rutile TiO2 with 2 Y for Ti and 1 Mo for Ti in 16 formula units (lowest arrangement found, stress-free, space group P1, the ideal rutile cell's axes a ≤ b, single domain at 0 K and fixed strain) was studied in r2SCAN+rVV10 with PBEsol's Born charges and ε∞ (remark: this method missed its lab check; the rutile cell is partly reconstructed; the rutile cell can't hold a distortion that may lower it; seems to include a switch that may be irreversible; the cell is polar, so this may be a frozen ferroelectric's response; undoped rutile TiO2 comes out much too soft), where its permittivity between fields of ±1 MV/cm (along c) equals 276, its polarization induced by 1 MV/cm (along c, in the stiffer sense) equals 13.97 μC/cm², its energy density stored at 1 MV/cm (along c, in the stiffer sense) equals 6.78 J/cm³, its polarization induced by 1 MV/cm (along c, in the softer sense) equals 34.72 μC/cm² and its energy density stored at 1 MV/cm (along c, in the softer sense) equals 12.69 J/cm³. Within DFT-PBEsol, perovskite SrHfO3 with 1 In for Hf and 1 interstitial H in 8 formula units (lowest arrangement found, stress-free, space group P1, pseudocubic axes a ≤ b ≤ c, single domain at 0 K and fixed strain) (remark: not checked against measurements) is found to have a permittivity between fields of ±1 MV/cm (along c) of 31.9, a polarization induced by 1 MV/cm (along c) of 2.74 μC/cm² and an energy density stored at 1 MV/cm (along c) of 1.37 J/cm³. Within r2SCAN+rVV10 with PBEsol's Born charges and ε∞, Cd-doped SrZrO3 perovskite (1 Cd replacing Sr per 8 f.u.) (stress-free, space group Pm, pseudocubic axes a ≤ b ≤ c, single domain at 0 K and fixed strain) (remark: not checked against measurements; the cell is polar, so this may be a frozen ferroelectric's response) is found to have a permittivity between fields of ±1 MV/cm (along a) of 36.6, a polarization induced by 1 MV/cm (along a, in the stiffer sense) of 3.13 μC/cm², an energy density stored at 1 MV/cm (along a, in the stiffer sense) of 1.55 J/cm³, a polarization induced by 1 MV/cm (along a, in the softer sense) of 3.18 μC/cm² and an energy density stored at 1 MV/cm (along a, in the softer sense) of 1.60 J/cm³. Within DFT-PBEsol, perovskite SrZrO3:Zn,Ta (1 Zn_Zr + 2 Ta_Zr per 8 f.u.) (lowest arrangement found, stress-free, space group P-1, pseudocubic axes a ≤ b ≤ c, single domain at 0 K and fixed strain) (remark: not checked against measurements) is found to have a permittivity between fields of ±1 MV/cm (along b) of 43.9, a polarization induced by 1 MV/cm (along b) of 3.80 μC/cm² and an energy density stored at 1 MV/cm (along b) of 1.89 J/cm³. Within DFT (LDA), a (111) superlattice of perovskite BaTiO3 and BaZrO3 (2 and 2 cation planes in turn, stress-free, space group R-3m, pseudocubic axes a ≤ b ≤ c, single domain at 0 K and fixed strain) (remark: the same calculation in r2SCAN+rVV10 missed its lab check; functionals disagree on whether it's polar) is found to have a permittivity between fields of ±1 MV/cm (normal to the layers) of 114, a polarization induced by 1 MV/cm (normal to the layers) of 10.00 μC/cm² and an energy density stored at 1 MV/cm (normal to the layers) of 4.71 J/cm³. Within r2SCAN+rVV10 with PBEsol's Born charges and ε∞, anatase TiO2 with 1 Zn for Ti and 1 interstitial Zn in 16 formula units (lowest arrangement found, stress-free, space group Pmm2, the ideal anatase cell's axes a ≤ b, single domain at 0 K and fixed strain) (remark: this method missed its lab check; functionals give different space groups; the cell is polar, so this may be a frozen ferroelectric's response) is found to have a permittivity between fields of ±1 MV/cm (along a) of 80.2, a polarization induced by 1 MV/cm (along a) of 7.01 μC/cm² and an energy density stored at 1 MV/cm (along a) of 2.99 J/cm³.